Computed values

Compound, Symmetry, System, Method, Remark, Result
Al(Me-amd)(CH3) adsorbed on Ru(10-11), -, "Me-amd: N,N'-dimethylacetamidinate", rev-vdW-DF2, -, shortest bond from adsorbate Al to surface Ru 2.52 Å; shortest bond from adsorbate N to surface Ru 2.11 Å; shortest bond from adsorbate C to surface Ru 2.17 Å; Al-C bond length within the adsorbate 1.98 Å; Al-N bond length within the adsorbate 1.95 Å; longest C-N bond length within the adsorbate 1.48 Å
P21/c ZrO₂ co-doped with 6.25% Ta on the cation sublattice and 3.12% N on the anion sublattice, -, "unstressed, disorder represented by a single Zr₃₀Ta₂O₆₂N₂ quasirandom cell", LDA, not checked against measurements, shortest edge of the pseudocubic cell 5.079 Å; middle edge of the pseudocubic cell 5.165 Å; longest edge of the pseudocubic cell 5.246 Å
amorphous SiO₂ with 4.1 OH/nm², -, "reaction O-H* + HBpin → O-B(pin)* + H2 (HBpin = pinacolborane), supercell area of 1.45 nm²", rev-vdW-DF2//r2SCAN+rVV10, not checked against measurements; one patch of a glass that a learned potential made; the slab has a lower form, reaction energy (from the separated reactants to the adsorbed products) -0.91 eV; reaction energy (from the separated reactants to the separated products) -0.84 eV; desorption energy of the gaseous product 0.07 eV
CH₃C(CH₂)NH₂ on the Si-terminated (111) surface of CoSi₂, -, -, r2SCAN+rVV10//rev-vdW-DF2, the same calculation in rev-vdW-DF2 missed its lab check on binding energies, harmonic free energy of adsorption at 10 Pa (200 °C) -0.11 eV; harmonic free energy of adsorption at 10 Pa (300 °C) 0.15 eV; harmonic free energy of adsorption at 10 Pa (400 °C) 0.41 eV
N_O in amorphous In-Ga-Zn-O (In:Ga:Zn = 4:2:3), -, "parent site O, CN = 3: Ga (1.80 Å), Zn (1.89 Å), In (2.14 Å)", HISS, "a learned potential made the glass; not checked against measurements, and a related check on crystals missed; one site in one model", "reaction energy of filling the O vacancy (negative if favourable) (from ½N2, charge 0 when empty and -1 when filled, Fermi level at the conduction band minimum) -0.26 eV; reaction energy of filling the O vacancy (negative if favourable) (from ½N2, charge +2 when empty and -1 when filled, Fermi level at the conduction band minimum) -1.18 eV"
low-density amorphous InGaZnO₄ (4.75 g/cm³), -, "Zn atom (bonded to 4 O; to 5 O without the defect; 2.53 Å from the defect) at an O vacancy (charge +2; the missing O was bonded to 1 In, 1 Ga and 1 Zn; nearest metals Ga at 2.1 Å, In at 2.5 Å, Zn at 2.5 Å, In at 3.3 Å and Ga at 3.4 Å)", LAK on r2SCAN geometries, such values missed their lab check; a learned potential made the glass, quadrupole coupling C_Q of ⁶⁷Zn -16.3 MHz
gas-phase reaction SiPhF3 → SiF3 + Ph, -, -, ωB97M(2)//PBE0-D3(BJ), not checked against measurements, bond dissociation enthalpy at 298 K 463.1 kJ/mol
monoclinic (P21/c) ZrO2 with Y on 12.5% of the cation sites and Mo on 6.25% of the cation sites, -, "stress-free, one quasi-random Zr26Y4Mo2O64 cell", LDA, not checked against measurements, energy relative to the polar Pca21 phase -31.2 meV per formula unit
gas-phase electron-impact dissociative ionization e + MoBr₅ → MoBr₄⁺ + Br + 2e, -, -, ωB97M-V//ωB97X-D3(BJ), not checked against measurements, thermochemical threshold energy at 0 K 9.60 eV
surface-bound CH₃O on the (110) facet of molybdenum, -, A = 1.12 nm², r2SCAN+rVV10//rev-vdW-DF2, -, "mean formation energy per adsorbate (11.6 per nm², against CH4(g), H2O(g) and H2(g)) 0.23 eV; mean formation energy per adsorbate (12.5 per nm², against CH4(g), H2O(g) and H2(g)) 0.42 eV"
intermediate in the aqueous cleavage of the Si-O bond of Si(OH)2F-OSi(OH)3 (a cluster model of SiO2) by OH⁻ with N(CH3)4⁺, -, "3 further explicit waters, etchant at 1 mol/L, its parts already together, associative path; at this point: adduct", ωB97M-V/SMD//B3LYP-D4, -, Si-O Wiberg bond order (bond to the leaving group) 0.54; intrinsic atomic orbital charge on the central Si 1.90 e; intrinsic atomic orbital charge on the leaving O -1.03 e
hexagonal LaPd₂Al₃, No. 191, after r2SCAN structural relaxation, PBEsol, -, mean Fermi velocity 6.93 ×10⁵ m/s
gamma′-Cu₃Al, -, "top surface (010), transport within that plane at right angles to [100], monocrystalline, completely diffuse boundary scattering, cell chosen with a < b", r2SCAN + a Boltzmann size-effect model, not checked against measurements; its bulk resistivity comes from a calculation that missed its lab check, square-wire resistivity at 295 K (5 nm wide) 21.5 μΩ cm; square-wire resistivity at 295 K (10 nm wide) 13.7 μΩ cm; square-wire resistivity at 295 K (20 nm wide) 9.46 μΩ cm
CF₃CHCHC(CF₃)O adsorbate on the aluminum-terminated (001) face of θ-CuAl₂, -, -, detailed balance with unit sticking on optB88-vdW//rev-vdW-DF2, the same calculation in rev-vdW-DF2 missed its lab check on binding energies, log10 of the desorption rate constant in s⁻¹ (200 °C) -17.5; log10 of the desorption rate constant in s⁻¹ (300 °C) -11.0; log10 of the desorption rate constant in s⁻¹ (400 °C) -6.4
tetragonal palladium(II) selenide, No. 84, after r2SCAN structural relaxation, r²SCAN, "its Fermi surface is small, so slight doping could change this greatly; it has a gap, or nearly one, in some functional, so may be no metal", "product ρλ of resistivity and mean free path (constant mean free path, along a) 485 ×10⁻¹⁶ Ω m²; product ρλ of resistivity and mean free path (constant mean free path, along c) 411 ×10⁻¹⁶ Ω m²; product ρλ of resistivity and mean free path (constant mean free path, from the conductivity's mean over directions) 457 ×10⁻¹⁶ Ω m²"
single Cu adatom on 1.5% biaxially tensile-strained W(110), -, -, transition-state theory on RPBE with r2SCAN+rVV10's prefactor, not checked against measurements, rate per path of hopping in the easiest direction (25 °C) 2.5e+07 s⁻¹; rate per path of hopping in the easiest direction (100 °C) 2.1e+08 s⁻¹; rate per path of hopping in the easiest direction (250 °C) 2.2e+09 s⁻¹; rate per path of hopping in the easiest direction (400 °C) 8.3e+09 s⁻¹
HfO₂/Si(001), -, Hf atom (bonded to 6 O at 1.95 to 2.54 Å; 5.3 Å into the amorphous HfO2 from the interface) in a stack, HSE06, one small model of the interface, intrinsic-atomic-orbital (IAO) charge of Hf (ground state) 1.61 e
gaseous PtCl2(CO), -, name: carbonyldichloroplatinum, ωB97M-V//ωB97X-D3(BJ), -, Pt 5d share of the extra electron's orbital in the relaxed anion 40 %; Cl 3p share of the extra electron's orbital in the relaxed anion 35 %; Pt 6s share of the extra electron's orbital in the relaxed anion 12 %; root-mean-square radius of the extra electron's orbital in the relaxed anion 2.0 Å
the reaction Ti(CH3)(NH3)Cl3* → Ti(CH3)Cl3* + NH3* on N/Ti-terminated TiN(100), -, -, RPBE//rev-vdW-DF2, this method puts whole depositions too far uphill, reaction energy (each species adsorbed separately) 0.07 eV
otherwise hydrogen-covered (110) surface of silicon, -, "reaction SiH2CH3* + H* → SiH2* + CH4(g) (elimination from an adsorbed fragment; the group's CH3 leaves with the other site's H) at two bonded surface atoms (Si-SiH2CH3 and Si-H), simulation cell of area 1.25 nm²", rev-vdW-DF2//r2SCAN+rVV10, not checked against measurements; other bonds change too; the path's product lies well above the lowest, reaction energy (to the separated products) 2.05 eV; desorption energy of the gaseous product 0.13 eV
Si_ad on Si/Ti-terminated Ti₅Si₃(10-10) (Mn₅Si₃ type), -, most stable bulk-truncated termination, RPBE, the same calculation in r2SCAN missed its lab check on pure metals' adatoms; a lower path may exist; a lower form of the defect may exist, "migration barrier (across [001]) 0.84 eV; activation energy of diffusion, formation plus migration (across [001], stoichiometric crystal at 300 °C) 2.72 eV"
monoclinic hafnia, No. 14, "W replacing Hf (W_Hf), charge +1, spin 1/2, about C1 symmetry, nucleus: Hf with 7 O at 2.04 to 2.23 Å, 3.42 Å from the atom with the most spin", r2SCAN on HSE06 geometries, -, net spin on the atom (in its Voronoi cell) 0.007 electrons
non-crystalline In–Ga–Zn oxide with [In]:[Ga]:[Zn] = 1:2:1, -, "O atom (bonded to 1 In and 2 Ga; 3.03 Å from the defect) at an O vacancy holding one H (charge -1; as H on metal; the missing O was bonded to 1 In, 2 Ga and 1 Zn; nearest metals Zn at 1.8 Å, In at 2.2 Å, Ga at 2.4 Å, Ga at 3.1 Å and Zn at 3.4 Å)", r²SCAN, "such values missed their lab check; a learned potential made the glass; it may ionize in a larger cell; metals trap two of the electrons, and in HSE06 such forms are almost never as stable as charge +1", quadrupole coupling C_Q of ¹⁷O 5.82 MHz; field-gradient asymmetry η 0.32
rutile germania, -, "complex of the Ge vacancy and the O vacancy (V_Ge–V_O), charge -1, spin 1/2, about Cs symmetry, nucleus: O with 3 Ge at 1.87 to 1.92 Å, 2.65 Å from the atom with the most spin, mean of 2 alike", HSE06, -, isotropic ¹⁷O hyperfine coupling a -3.94 MHz; axial ¹⁷O hyperfine coupling b (A∥ = a + 2b) -3.68 MHz; quadrupole coupling eQVzz/h of ¹⁷O 7.65 MHz; field-gradient asymmetry η 0.13; net spin on the atom (in its Voronoi cell) 0.018 electrons; net s spin on the atom (in its PAW sphere) 0.001 electrons
ZnF2(110), -, "reaction ZnCl* + F* + HCl(g) → ZnCl2* + HF(g) at a top Zn atom (originally bonded to 5 F), 1.65 nm² cell", rev-vdW-DF2//r2SCAN+rVV10, not checked against measurements; a state may be metastable, reaction energy of the ligand's uptake -0.26 eV
an adlayer of atomic N on N-terminated ε-TaN(10-11), -, 1.12 nm² cell, optB88-vdW//rev-vdW-DF2, not checked against measurements; the surface itself rearranges; lies above a mixture of thinner and denser layers in rev-vdW-DF2, "mean formation energy per adsorbate (8.0 per nm², against N2(g)) -0.24 eV; mean formation energy per adsorbate (8.9 per nm², against N2(g)) -0.12 eV"
"indium zinc oxide (amorphous, 5 In per 1 Zn)", -, "In atom (bonded to 6 O; 3.11 Å from the defect) at interstitial H (charge -1; as H on metal; nearest metals In at 1.8 Å, In at 2.6 Å, In at 2.7 Å, In at 3.0 Å and In at 3.1 Å)", r²SCAN, "such values missed their lab check, which had only other elements; a learned potential made the glass; usually not the lowest form at this charge", quadrupole coupling C_Q of ¹¹⁵In 233 MHz; field-gradient asymmetry η 0.57
scission of surface-bound P(CH₃)₂ into surface-bound PCH₃ and CH₃ on Cu(111), -, -, harmonic transition-state theory on r2SCAN+rVV10//rev-vdW-DF2, the same calculation in rev-vdW-DF2 missed its lab check on barriers, "log10 of the forward rate constant in s⁻¹ (200 °C) -0.4; log10 of the forward rate constant in s⁻¹ (300 °C) 1.9; log10 of the forward rate constant in s⁻¹ (400 °C) 3.5; log10 of the backward rate constant in s⁻¹ (300 °C, per site at unit coverages) 4.6"
the gas-phase ion-pair formation e⁻ + MgCp(NCO) → MgCp⁺ + NCO⁻ + e⁻, -, -, ωB97M-V//ωB97X-D3(BJ), not checked against measurements, thermochemical threshold energy at 0 K 7.87 eV
amorphous In-Ga oxide (In:Ga = 1:1), -, "O atom (bonded to 3 In at 2.06 to 2.12 Å), defect-free, quenched sample 1", r²SCAN, such values missed their lab check; a learned potential made the glass, quadrupole coupling C_Q of ¹⁷O 4.57 MHz; field-gradient asymmetry η 0.69
adsorbed HCl on a hydroxylated α-Al₂O₃(1-102) slab with 4.1 terminal OH and 4.1 bridging OH per square nanometre, -, "coverage 0.82 per nm², reacted: split into Cl (on Al) and H (on O), 1 Cl-H bond opened", r2SCAN+rVV10, -, nonlocal dispersion term of the adsorption energy -0.19 eV
non-crystalline In–Ga–Zn oxide with [In]:[Ga]:[Zn] = 1:1:4, -, "O atom (bonded to 1 In, 1 Ga and 1 Zn; 2.83 Å from the defect) at an O vacancy (charge +2; the missing O was bonded to 1 In and 3 Zn; nearest metals Zn at 2.4 Å, Zn at 2.4 Å, Zn at 2.4 Å, In at 2.6 Å and Zn at 3.1 Å)", HSE06 on r2SCAN geometries, such values missed their lab check; a learned potential made the glass; includes a lasting rearrangement of the glass, quadrupole coupling C_Q of ¹⁷O 4.50 MHz